DFT results

According to DFT (PBE), CsPbBr2I in Amm2 (+3% uniaxial strain along [100], other dimensions held) has an average electron effective mass of 0.21 m₀.
At the DFT (PBEsol) level, CdZnS2 (cadmium zinc sulfide) in P3m1 (+1% equibiaxial strain in (0001), other strain components zero) shows a hole effective mass (harmonic mean over directions) of 0.395 m₀, a strain energy per atom of 1.632 meV per atom and an average in-plane stress (tensile positive) of 1.438 GPa.
At the vdW-DF-C09 level, MoAl2 in I4/mmm (remark: doubtful: the cell is unstable against strain in DFT) shows a C11 of 112.5 GPa, a C12 of 206.2 GPa, a C13 of 112.5 GPa, a C33 of 210.4 GPa and a C44 of 84.35 GPa.
According to PET-OMat-S (machine-learned potential), GaInSeTe in Ima2 has a ΔH_f of -0.30 eV atom⁻¹.
At the revPBE+D3(BJ) level, Ge2N2O in Cmc21 (-2% biaxial strain parallel to (010)) shows an average electron effective mass of 0.34 m₀.
According to DFT-LDA, CdInGaO4 (cadmium indium gallium oxide) in Imma (-2.25% biaxial strain parallel to (100)) has an average electron effective mass of 0.16 m₀.
At the WC level, half-Heusler FeTaSb (+0.5% biaxial strain parallel to (001)) shows a hole effective mass (harmonic mean over directions) of 0.958 m₀, a strain energy per atom of 0.919 meV per atom and an average in-plane stress (tensile positive) of 1.913 GPa.
At the rev-vdW-DF2 level, MoWS2Te2 in P-6m2 (strained +5.4% in shear between [11-20] and [1-100]) shows a strain energy per atom of 10.36 meV per atom and a shear stress component of 3.356 GPa.